Simulation summary

MACE-MPA-0 (machine-learned potential) run on Pt₂SiY (Pnma), (100) facet, 7.3 Å thick film finished: specific surface energy = 1.62 J m-2
DFT-PBEsol run on CN₂Zr₈ (C2/m), (001) facet, 14.6 Å thick film finished: specific surface energy = 1.67 J m-2
DFT-HSE06 run on Cs4Au3Ag (Pmm2), neutral Cs vacancy (next to 7 Au), 32-atom cell, from the pure elements (remark: doubtful: it includes the strain energy of another functional's geometry) finished: ΔE_f = 1.30 eV
optB88-vdW run on Hf₂RhZn, slab cut parallel to the (110) plane, thickness ~9 Å, Au replacing the outermost Rh atoms finished: work function Φ = 4.73 eV
rVV10 run on SnGeTe2 (Pmc21), sheet, 1 layer (remark: doubtful) finished: ionization potential = 4.34 eV
DFT-PBEsol run on KPPb (P6₃mc), neutral phosphorus-on-lead antisite defect (PPb), supercell size: 24 atoms, reference: pure elements finished: ΔE_f = 0.60 eV
DFT-r2SCAN run on C₂GeSi₄ (Cm), neutral germanium self-interstitial (Geᵢ), cell size N_atoms = 42 finished: maximum atomic displacement in the host lattice = 2.024 Å
DFT-r2SCAN run on Co₈Ni₃ (C2/m) finished: density of states within about 0.4 eV of the Fermi energy = 0.835 states/eV per atom, spin polarization near E_F = -68.82 %, highest spin moment of any atom = 1.976 μB
r2SCAN+D3(BJ)-ATM run on Ga₃LaRh (I4mm), neutral rhodium-on-gallium antisite defect (RhGa) (5-fold site), supercell size: 25 atoms, reference: pure elements finished: ΔE_f = -0.03 eV
DFT-r2SCAN run on CoMgRuSi (F-43m), neutral ruthenium-on-cobalt antisite defect (RuCo), cell size N_atoms = 32 finished: density of states within about 0.4 eV of the Fermi energy = 0.593 states/eV per atom
r2SCAN+SOC run on AsHf₆Sb₂ (P-62m) (remark: doubtful: it includes the strain energy of another functional's geometry) finished: E_f = -0.63 eV/atom
DFT-PBEsol run on Pb4SnSe2Te3 (Cm), (010) surface, 4.4 Å film finished: specific surface energy = 0.26 J m-2
DFT-HSE06 run on Pt2GeSi (Pmc21) (remark: doubtful: it includes the strain energy of another functional's geometry) finished: E_f = -0.69 eV/atom
DFT-HSE06 run on Co₃Ge₄IrTa₄ (R3m) (remark: doubtful: the average over energy may be far from the value at the Fermi level itself, and can even change the other way) finished: density of states within about 0.4 eV of the Fermi energy = 0.298 states/eV per atom
DFT-r2SCAN run on scheelite CaO₄W finished: length of lattice vector a = 5.258 Å, lattice constant c = 11.36 Å, ρ_calc = 6.088 g/cm3, mean nearest-neighbour distance = 1.906 Å, average distance from Ca to its 8 nearest neighbors = 2.457 Å [measured: a = 5.242, c = 11.372 Å (scheelite, 298 K, X-ray diffraction), density 6.1 g/cm³ (scheelite, synthetic)]
DFT-HSE06 run on Ag₂Ba₄Mg (P6₃/mmc), neutral magnesium-on-silver antisite defect (MgAg), cell size N_atoms = 42 finished: density of states within about 0.4 eV of the Fermi energy = 0.827 states/eV per atom
HISS run on Au₂Cu₈Si (C2/m), (100) facet, 12.7 Å thick film finished: work function Φ = 4.52 eV
DFT-r2SCAN run on AgAlCu₅Rh (Pmm2) finished: computed VBM–CBM gap = 0.00 eV
DFT-PBEsol run on NbO₄V (Pmma), neutral hydrogen in an interstitial position (Hᵢ), cell size N_atoms = 24 finished: density of states within about 0.4 eV of the Fermi energy = 0.367 states/eV per atom, spin polarization near E_F = 42.14 %, M_tot per cell = 5.717 μB, highest spin moment of any atom = 1.072 μB
DFT-r2SCAN run on Ag₄Ba₃Sn₂ (C2/m), (110) facet, 8.9 Å thick film finished: work function Φ = 3.39 eV
DFT-HSE06 run on Co₃Fe₄Ni₂Pt (Amm2) (remark: doubtful: it includes the strain energy of another functional's geometry) finished: E_f = -0.17 eV/atom
DFT-HSE06 run on Ca4O3F2 (C2/m), (110) surface, 12.6 Å film finished: specific surface energy = 1.47 J m-2
DFT-HSE06 run on Hf₃N₄ (Pnma) finished: computed VBM–CBM gap = 1.94 eV [measured: Hf3N4 (cubic Th3P4 type, I-43d): band gap 1.8 eV (nearly direct; spectroscopy combined with theory, soft X-ray spectroscopy)]
PBEsol+DMFT run on CoFeNi (Pnma) finished: long-time d-shell moment in the paramagnet (maximum over sites) = 1.824 μB, max. instantaneous d moment = 2.389 μB